Simulation summary

formula  space group  case  experiment  functional  remark  calculated bandgap [eV]
ScBa2BiO6  P4/mmm  -  -  PBE0  doubtful: the step to a band edge, which was taken from another method's bands, may not hold here  0.81
PbSi7  Pm  -  -  AM05  -  0.00
In3AlO6  R3  ε_biax = -1.2% in the (10-10) plane  -  PBE0@PBE  -  3.84
SiC  Iba2  -  SiC (4H, P63mc): band gap = 3.27 eV  HSE06 hybrid DFT  -  1.54
TlAlH4  I4/mcm  ε_biax = +4.5% in the (001) plane  -  GGA-PBE  -  0.37
In2Al2N3P  Pmm2  +2.25% biaxial strain parallel to (001), zero out-of-plane strain  -  DFT-LDA  -  0.00
Ti2SiGe  Pmma  -  -  DFT-LDA  -  0.00
YSe  Fm-3m  lattice fixed to that of YS  unstrained YSe (Fm-3m): band gap = 0 eV (a metal, no gap)  GGA-PBEsol  -  0.00
WMo3S8  P-6m2  +0.5% biaxial strain in the (0001) plane  -  GFN1-xTB (tight binding)  doubtful: it relaxed to a cell whose proportions differ from the given one's by over 8%  0.58
TiNbCo4Al2  P-4m2  +1% biaxial strain in the (001) plane, other dimensions held  -  GGA-PBEsol  -  0.00
chalcopyrite AgInS2  -  -  band gap = 1.9 eV (chalcopyrite)  HSE06 hybrid DFT  -  1.37
cotunnite-type BaH2  -  uniaxially strained by +2.4% along [100], zero transverse strain  -  HSE06@PBE  -  3.78
NbRu2Al  P4/mmm  ε_[100] = -1.2%, uniaxial  -  DFT-LDA  -  0.00
Ba2ZrPbO6  P4/mmm  -  -  GGA-PBEsol  -  1.20
Na4CuPdF8  P-1  +1.6% biaxial strain parallel to (100), zero out-of-plane strain  -  GGA-PBEsol  -  0.35
CoNiCu2  P3m1  -  -  GGA-PBEsol  -  0.00